{"compound": "ZrTa2C3", "space_group": "Immm", "method": "r2SCAN", "shear modulus [GPa]": 215, "Young's modulus E [GPa]": 521}
{"compound": "La2ZnO4", "space_group": "Pnma, orthorhombic", "method": "r2SCAN+rVV10", "shear modulus [GPa]": 38, "Young's modulus E [GPa]": 100}
{"compound": "Ru3GaGe2", "space_group": "P4/mmm", "method": "r2SCAN", "shear modulus [GPa]": 80, "Young's modulus E [GPa]": 215}
{"compound": "ordered CaSe0.75S0.25", "space_group": "R3m, rhombohedral", "method": "r2SCAN+rVV10", "shear modulus [GPa]": 6, "Young's modulus E [GPa]": 16}
{"compound": "HgGa4Sb4Te", "space_group": "R3m, rhombohedral", "method": "r2SCAN", "shear modulus [GPa]": 29, "Young's modulus E [GPa]": 73}
{"compound": "calcium gallium germanium garnet (Ca3Ga2Ge3O12)", "space_group": "Ia-3d, cubic", "method": "r2SCAN", "shear modulus [GPa]": 81, "Young's modulus E [GPa]": 206, "measured": "shear modulus = 71 GPa (garnet, single crystal, average from measured elastic constants, Brillouin scattering), Young's modulus = 186 GPa (garnet, single crystal, average from measured elastic constants, Brillouin scattering)"}
{"compound": "BaMo3O10", "space_group": "P21/c", "method": "r2SCAN+U", "shear modulus [GPa]": 31, "Young's modulus E [GPa]": 78}
{"compound": "PtZnGe", "space_group": "F-43m, cubic", "method": "r2SCAN", "shear modulus [GPa]": 16, "Young's modulus E [GPa]": 47}
{"compound": "Cu2GeTe2S", "space_group": "Imm2, orthorhombic", "method": "r2SCAN", "shear modulus [GPa]": 26, "Young's modulus E [GPa]": 68}
{"compound": "CaBi2Nb2O9", "space_group": "Cmc21", "method": "r2SCAN+rVV10", "shear modulus [GPa]": 60, "Young's modulus E [GPa]": 144}
{"compound": "La4MgMo2O12", "space_group": "P-1, triclinic", "method": "r2SCAN+U", "shear modulus [GPa]": 53, "Young's modulus E [GPa]": 137}
{"compound": "Sr2P", "space_group": "R-3m, rhombohedral", "method": "r2SCAN", "shear modulus [GPa]": 10, "Young's modulus E [GPa]": 25}
{"compound": "TmAgW2O8", "space_group": "C2/m", "method": "r2SCAN", "shear modulus [GPa]": 46, "Young's modulus E [GPa]": 124}
{"compound": "AgMg2InS4", "space_group": "Cm, monoclinic", "method": "r2SCAN", "shear modulus [GPa]": 17, "Young's modulus E [GPa]": 47}
{"compound": "YZrNi2P2", "space_group": "P-3m1, trigonal", "method": "r2SCAN", "shear modulus [GPa]": 91, "Young's modulus E [GPa]": 228}
{"compound": "Ho4PdZn3", "space_group": "P4/mmm, tetragonal", "method": "r2SCAN", "shear modulus [GPa]": 36, "Young's modulus E [GPa]": 94}
{"compound": "Zr3TaN2", "space_group": "R-3m", "method": "r2SCAN", "shear modulus [GPa]": 77, "Young's modulus E [GPa]": 204}
{"compound": "Y3InN", "space_group": "Pm-3m, cubic", "method": "r2SCAN", "shear modulus [GPa]": 70, "Young's modulus E [GPa]": 167}
{"compound": "scandium(III) sulfide (Sc2S3)", "space_group": "R-3, rhombohedral", "method": "r2SCAN+rVV10", "shear modulus [GPa]": 31, "Young's modulus E [GPa]": 82}
{"compound": "ordered ZnSe0.2S0.8", "space_group": "I-4m2, tetragonal", "method": "r2SCAN+rVV10", "shear modulus [GPa]": 34, "Young's modulus E [GPa]": 89}
{"compound": "ZnAl2GeN4", "space_group": "I-42m, tetragonal", "method": "r2SCAN+rVV10", "shear modulus [GPa]": 116, "Young's modulus E [GPa]": 293}
{"compound": "Ca2AlNbO6", "space_group": "P2_1/c, monoclinic", "method": "r2SCAN", "shear modulus [GPa]": 111, "Young's modulus E [GPa]": 277}
{"compound": "CaO3", "space_group": "Aea2, orthorhombic", "method": "r2SCAN", "shear modulus [GPa]": 29, "Young's modulus E [GPa]": 78}
{"compound": "La4SnBi2", "space_group": "I-42d", "method": "r2SCAN+rVV10", "shear modulus [GPa]": 27, "Young's modulus E [GPa]": 69}
{"compound": "Y2FeC2", "space_group": "C2/m, monoclinic", "method": "r2SCAN", "shear modulus [GPa]": 56, "Young's modulus E [GPa]": 142}
{"compound": "Rb2CrO3", "space_group": "C2/c, monoclinic", "method": "r2SCAN+U", "shear modulus [GPa]": 25, "Young's modulus E [GPa]": 65}
{"compound": "sulvanite Cu3VS4", "space_group": "P-43m", "method": "r2SCAN", "shear modulus [GPa]": 28, "Young's modulus E [GPa]": 70}
{"compound": "Ba4SrO5", "space_group": "I4/m", "method": "r2SCAN+rVV10", "shear modulus [GPa]": 41, "Young's modulus E [GPa]": 105}
{"compound": "Ni3Se4O10Cl2", "space_group": "C2/m, monoclinic", "method": "r2SCAN+U", "shear modulus [GPa]": 29, "Young's modulus E [GPa]": 73}
{"compound": "ScInN2", "space_group": "Pna21", "method": "r2SCAN", "shear modulus [GPa]": 48, "Young's modulus E [GPa]": 129}
{"compound": "La2SiP", "space_group": "Cmcm, orthorhombic", "method": "r2SCAN", "shear modulus [GPa]": 40, "Young's modulus E [GPa]": 101}
{"compound": "Ba122 (BaFe2As2)", "space_group": "I4/mmm, tetragonal", "method": "r2SCAN", "shear modulus [GPa]": 36, "Young's modulus E [GPa]": 90}